Simulation summary

We ran r2SCAN+rVV10//rev-vdW-DF2 on CH3CH2CH2C* → CH3CH2CHC* + H* on Pt(111) (remark: not checked against measurements) and found that its reaction energy (each species adsorbed separately) is -0.03 eV. When the reaction Mo(cyclo[CCHCHCHCHCH])* → Mo* + cyclo[CCHCHCHCHCH]* on Mo(321) precovered with 7.2 C per nm² (1.11 nm² surface supercell) is calculated with optB88-vdW//rev-vdW-DF2 (remark: this method puts whole depositions too far uphill; the surface itself rearranges; the layer rearranges into a higher form than its reference, and a lower one may exist), the reaction energy (each species adsorbed separately) is -0.17 eV. When the reaction Ru(dmpd)2* + H* → Ru(dmpd)* + Hdmpd* on Ru(10-11) (Hdmpd: 2,4-dimethyl-1,3-pentadiene, dmpd: 2,4-dimethylpentadienyl) is calculated with RPBE//rev-vdW-DF2 (remark: this method puts whole depositions too far uphill), the reaction energy (each species adsorbed separately) is -2.97 eV. We ran rev-vdW-DF2 on the reaction SiHCl2* → SiCl2* + H* on Si/Ti-terminated Ti5Si3(0001) (remark: not checked against measurements; the program warned about an electronic state) and found that its reaction energy (each species adsorbed separately) is -0.97 eV. When the reaction [C4H7O]* + MoF6 → F* + [C4H7O]MoF5* at a full inhibitor layer of butanal (bound by butanal → C4H7O* + ½ H2; 5.6 per nm²), less one molecule per cell, on bare TiN(100) (1.78 nm² cell) is calculated with rev-vdW-DF2//r2SCAN+rVV10 (remark: not checked against measurements), the reaction energy (from the separated reactants to the adsorbed products) is -1.63 eV. When the reaction TiCpCl3* + H* → TiCpCl2* + HCl* on Si-terminated C49-TiSi2(021) (axes a < c < b) is calculated with r2SCAN+rVV10//rev-vdW-DF2 (remark: this method puts whole depositions too far uphill; the surface itself rearranges), the reaction energy (each species adsorbed separately) is 0.02 eV. We ran r2SCAN+rVV10 on the reaction C4H12NOSi* + H2O → C4H13NOSi + OH* at a full inhibitor layer of bis(dimethylamino)dimethylsilane (bound by SiMe2(NMe2)2 + H* → SiC4H12N* + C2H7N; 1.4 per nm²) on Cu2O(100) model of the Cu native oxide, with 5.6 bridging OH sites per nm² (1.43 nm² surface unit cell) (remark: this method missed its lab check on layers' densities and losses) and found that its reaction energy (from the separated reactants to the adsorbed products) is 0.71 eV, its reaction energy (from the separated reactants to the separated products) is 0.82 eV and its desorption energy of the gaseous product is 0.11 eV. When the dissociation step CHCHCHCC(a) → CHCHCH(a) + C2(a) on the Si-terminated CoSi2(111) slab with extra Si preadsorbed at an areal density of 16.1 nm⁻² (1.12 nm² surface supercell) is calculated with optB88-vdW//rev-vdW-DF2 (remark: not checked against measurements; the products may have a lower form, or attract), the reaction energy (each species adsorbed separately) is 1.36 eV. When the reaction Si-CH3 + H2 → Si-H + CH4 of one molecule with one Si-CH3 bond in organosilicate glass (SiCOH) with CH3/Si = 1 (Si22C22O33H66 model) (one typical bond, r = 1.85 Å, θ(Si–C–X) = 110°/111°/112°, nearest neighbors of attacked Si: 3 O and 1 C, of leaving C: 3 H and 1 Si) is calculated with r2SCAN on r2SCAN+rVV10 geometries (remark: the same calculation in r2SCAN+rVV10 missed its lab check on reaction energies; the glass is a bond-switching model), the reaction energy (from the free gas and the empty glass, with the by-product removed to the gas, negative if favourable) is -0.22 eV. When the reaction SiH3* → SiH2* + H* (decomposition of an adsorbed fragment; the group's H moves to a surface Si atom that is bonded to its site, and its Si atom bonds to a surface Si atom that is bonded to its site) at neighbouring atoms of two dimers in one row (Si-SiH3 and Si-H) on otherwise clean Si(001)-2×1 (2.36 nm² cell) is calculated with RPBE//r2SCAN+rVV10 (remark: not checked against measurements; a state with two lone dangling bonds may have a lower, spin-polarized form), the reaction energy is 0.03 eV. We ran r2SCAN+rVV10 on the reaction [C2H5O]* + MoCl5 → Cl* + [C2H5O]MoCl4 at a full inhibitor layer of ethanol (bound by EtOH + OH* → C2H5O* + H2O; 4.7 per nm²) on a-Ta2O5 (4.7 OH/nm²) (1.27 nm² surface unit cell) (remark: not checked against measurements; in the adsorbed product the ligand only bridges to the surface; one patch of a glass that a learned potential made; the slab has a lower form) and found that its reaction energy (from the separated reactants to the adsorbed products) is -1.28 eV. When the reaction Ta((CH3)3CN)(N(CH3)2)2(NH2)* + H* → Ta((CH3)3CN)(N(CH3)2)(NH2)* + HN(CH3)2* on N-terminated ε-TaN(10-11) is calculated with optB88-vdW//rev-vdW-DF2 (remark: this method puts whole depositions too far uphill), the reaction energy (each species adsorbed separately) is -0.53 eV. When the transformation of surface-bound MoO2(NH)Cl2 into surface-bound MoO2(HCl)NCl on the Mo/N-terminated (001) facet of β-phase Mo2N is calculated with r2SCAN+rVV10//rev-vdW-DF2 (remark: this method puts whole depositions too far uphill), the reaction energy (each species adsorbed separately) is 1.29 eV. When BO* dissociation to B* and O* on the Al/Rh-terminated RhAl(110) surface is calculated with r2SCAN+rVV10//rev-vdW-DF2 (remark: not checked against measurements), the reaction energy (each species adsorbed separately) is 0.91 eV. When CH3NHCH* → CH3NHC* + H* on W(110) is calculated with RPBE//rev-vdW-DF2 (remark: not checked against measurements), the reaction energy (each species adsorbed separately) is -0.61 eV. When the surface reaction MoOCl4(ads) + H(ads) → MoOCl3(ads) + HCl(ads) on Si-terminated hexagonal MoSi2(10-11) is calculated with RPBE//rev-vdW-DF2 (remark: this method puts whole depositions too far uphill), the reaction energy (each species adsorbed separately) is 0.42 eV.